Calculated properties

* MgO(100) (clean surface), surface Mg atom (bonded to 5 O, and to Cl of the adsorbate; level with the adsorbate-free surface's top heavy atom) beside the adsorbed product of the step Si2Cl6 → SiCl3* + SiCl3* (SiCl3 = trichlorosilyl), coverage 0.71 × 10¹⁴ cm⁻²: HSE06 ΔSCF on r²SCAN+rVV10 geometries (remark: its lab check passed, but had no case like this; its calibration, in a metal, may not carry over; the product may have lower forms) E<sub>B</sub>(Mg 2p3/2) (adsorbate-free surface E<sub>vac</sub> = 0, calibrated to one experimental line) 54.09 eV